Simulation summary

OH/NH-terminated β-Si3N4(0001) (6.0 OH nm⁻², 6.0 NH nm⁻²), band of the Si-O stretch of OH bonded to Si (the higher in wavenumber of 2 such; one mode per cell), in-plane cell area of 1.5 nm² / rev-vdW-DF2 (remark: not checked against measurements) / infrared intensity (per cell, field normal to the surface): 270 km/mol
amorphous mixed oxide of indium, gallium and zinc in the atomic proportions 1:3:6, O atom (neighbours Ga at 1.85 Å (which has 4 O), Zn at 1.97 Å (3 O), Zn at 2.04 Å (5 O), Zn at 2.21 Å (4 O); 2.92 Å from the defect) at an O vacancy (charge 0; the missing O was bonded to 1 Ga and 3 Zn; nearest metals Ga at 1.6 Å, Zn at 1.6 Å, Zn at 2.1 Å, Zn at 2.4 Å and Ga at 3.4 Å) / HSE06 ΔSCF on r2SCAN geometries (remark: not checked against measurements; a learned potential made the glass) / core-level O 1s binding-energy shift (relative to its element's mean in the defect-free film): 0.04 eV
tungsten cluster (n = 4) on a bare monoclinic-phase ZrO2(-111) substrate, most favorable adsorption geometry found, cluster unreacted with the surface / GGA-PBEsol (remark: the same calculation in r2SCAN+rVV10 missed its lab check; rests on an intact structure that is metastable against reacting with the surface) / binding energy per atom against isolated adatoms (positive if bound): 2.57 eV / energy to detach one atom as an isolated adatom: 3.79 eV / energy to split into adsorbed clusters of 2 and 2 atoms: 4.43 eV
α-AlF3(01-12) with a single AlF3 ad-unit, ligand transfer F* + AlCl3 → Cl* + AlFCl2, which hands Cl to the added Al atom (originally bonded to 5 F), surface area of 1.92 nm² per cell / r2SCAN+rVV10 (remark: not checked against measurements) / energy of the most strongly bound state found (relative to the separated reactants): -2.79 eV / reaction energy (from the most strongly bound state found to the separated products): 2.88 eV